Calculated properties

Be3SiW2(11-20) (P63/mmc); DFT (r2SCAN); surface energy: 2.65 J/m²
Ni3Ga3Ge2 (R-3m), (10-17) surface, no spin; DFT (r2SCAN); surface energy: 1.23 J/m²